Simulation summary

With r²SCAN-L, we obtain for Sc$_{2}$SbAsO$_{6}$ (R3m, No. 160) ((10$\bar{1}$0) biaxial strain, ε = +0.8%) an energy relative to the unstrained cell of 0.669 meV/atom and a mean in-plane stress, positive in tension of 1.053 GPa. Calculations on MgCd$_{4}$S$_{5}$ (R3m, No. 160) ((11$\bar{2}$0) biaxial strain, ε = -2.4%) with r2SCAN yield an energy relative to the unstrained cell of 7.801 meV/atom and a mean in-plane stress, positive in tension of -2.067 GPa. With PBEsol, we obtain for GaB2P3 (P3m1) (-1.6% biaxial strain in the (0001) plane) an energy relative to the unstrained cell of 5.263 meV/atom. Calculations on In4NPAs2 (P3m1) (+3% biaxial strain in the (10-10) plane) with HSE06 yield an energy relative to the unstrained cell of 16.06 meV/atom and a mean in-plane stress, positive in tension of 3.463 GPa.